Calculated properties

Formula & Symmetry & Method & E$_{form}$ [eV per atom] \\
\hline
La$_4$SnAs$_2$ & I-42d & r2SCAN+rVV10 & -1.32 \\
Sc$_5$Ru$_3$ & P6$_3$/mcm & r²SCAN & -0.45 \\
YCrAs$_3$ & Pmc2$_1$ & r²SCAN & -0.77 \\
SrIrGaSn & R3m & r²SCAN & -0.57 \\
ZrCo$_2$P$_2$ & I4/mmm & r²SCAN & -0.92 \\
LaIr$_2$P$_2$ & P4/nmm & r²SCAN & -1.13 \\
K$_2$TaBr$_2$Cl$_4$ & C2/m & r2SCAN+rVV10 & -1.79 \\
HgZnNi$_2$F$_8$ & Cmmm & r2SCAN+U & -2.17 \\
NbNi$_{12}$Si$_3$ & P4/mmm & r²SCAN & -0.38 \\
Rb$_3$Ho(BO$_3$)$_2$ & P-3m1 & r²SCAN & -2.67 \\
CrFeB & C2/m & r²SCAN & -0.18 \\
ordered Ba$_{0.75}$Sr$_{0.25}$In & P4/mmm & r²SCAN & -0.54 \\
Ca$_5$Ge$_3$H & I4/mcm & r²SCAN & -0.74 \\
Ta$_2$VCr$_3$ & R-3m & r²SCAN & -0.03 \\
RbLu(SeO$_4$)$_2$ & C2/m & r²SCAN & -1.68 \\
SrCaGa & C2/m & r²SCAN & -0.33 \\
Hf4PdAl & I422 & r²SCAN & -0.36 \\
MoRu$_7$ & P-6m2 & r²SCAN & -0.04 \\
MoFe$_3$Pt$_4$ & Pmma & r²SCAN & -0.29 \\
FrK2Ga9 & I-4m2 & r²SCAN & -0.20 \\
Y$_4$Sb$_3$Te & Pm-3m & r2SCAN+rVV10 & -1.48 \\
CaCuMgF6 & P-31c & r²SCAN & -3.26 \\
Rb$_2$NaCrH$_6$ & Fm-3m & r²SCAN & -0.29 \\
Sr2EuReO6 & C2/m & r²SCAN & -2.73 \\